ferroelectric Pca2_1 Hf0.5Zr0.5O2(111) film sandwiched between Ru(0001) electrodes under short-circuit conditions, 6 cation planes thick, ordered alloy, hcp Ru strained to the oxide's in-plane lattice, abrupt single-domain model, P relative to fluorite (cubic), top Ru electrode with its interface plane replaced by Pt, P toward the top interface by LDA on r2SCAN+rVV10 geometries (remark: not checked against measurements) => change in the top-interface n-type Schottky barrier height relative to the unmodified interface 0.08 eV
a shorted capacitor of polar (Pca21) Hf0.5Zr0.5O2 (001) between Ti-ended TiN(111) electrodes, 8 cation planes thick, ordered alloy, rock-salt TiN strained to fit the film, abrupt single-domain model, polarization counted from cubic fluorite, with Nb in place of the metal of the electrode's first plane at its top interface, polarized toward the top interface by r2SCAN+rVV10 (remark: not checked against measurements; the reference film became distorted at an interface) => change in the top-interface n-type Schottky barrier height relative to the unmodified interface 1.44 eV